{"formula": "aluminum nitride", "case": "Ca–Zn defect pair (Ca_Al–Zn_Al), charge +1, spin 3/2, about Cs symmetry, nucleus: N with 3 Al at 1.90 to 1.95 Å and 1 Ca at 2.22 Å, with the most spin, mean of 2 alike", "xc": "HSE06", "remark": "a state with opposed spins is lower; the ground state is unsure", "isotropic part of the nitrogen-14 hyperfine tensor [MHz]": 7.58, "¹⁴N anisotropic hyperfine constant b (A∥ = a + 2b) [MHz]": 11.8, "¹⁴N quadrupole coupling constant e²qQ/h [MHz]": 5.21, "asymmetry parameter η": 0.01, "net spin within the atom's Voronoi cell [electrons]": 0.747, "site-projected net spin of s character (PAW sphere) [electrons]": 0.018}
{"formula": "gallium nitride", "case": "Cd–Zn defect pair (Cd_Ga–Zn_Ga), charge -1, spin 1/2, about C1 symmetry, nucleus: N with 3 Ga at 1.92 to 1.93 Å and 1 Zn at 2.02 Å, 3.07 Å from the atom with the most spin", "xc": "r²SCAN on HSE06 geometries", "remark": "in a test radical the isotropic part was over 25% off the all-electron value", "isotropic part of the nitrogen-14 hyperfine tensor [MHz]": 14.5, "¹⁴N anisotropic hyperfine constant b (A∥ = a + 2b) [MHz]": 6.57}
{"formula": "h-BN", "sg": "P63/mmc", "case": "B on N's site next to Mg on B's site, at the measured lattice, charge 0, spin 1/2, about C1 symmetry, nucleus: N with 3 B at 1.44 to 1.45 Å, 3.15 Å from the atom with the most spin, mean of 2 alike", "xc": "DD-PBE0 on HSE06 geometries", "isotropic part of the nitrogen-14 hyperfine tensor [MHz]": 3.57, "¹⁴N anisotropic hyperfine constant b (A∥ = a + 2b) [MHz]": 1.19, "¹⁴N quadrupole coupling constant e²qQ/h [MHz]": -0.13, "net spin within the atom's Voronoi cell [electrons]": 0.022}
{"formula": "β-silicon nitride", "case": "Si–Ti defect pair (Si_N–Ti_Si), charge +2, spin 3/2, on the N site with 3 Si at a mean 1.74 Å, about Cs symmetry, nucleus: N with 3 Si at 1.72 to 1.76 Å, 3.34 Å from the atom with the most spin, mean of 2 alike", "xc": "DD-PBE0 on HSE06 geometries", "remark": "the ground state is unsure", "isotropic part of the nitrogen-14 hyperfine tensor [MHz]": 5.11, "¹⁴N anisotropic hyperfine constant b (A∥ = a + 2b) [MHz]": 0.58, "¹⁴N quadrupole coupling constant e²qQ/h [MHz]": -2.38, "net spin within the atom's Voronoi cell [electrons]": 0.041}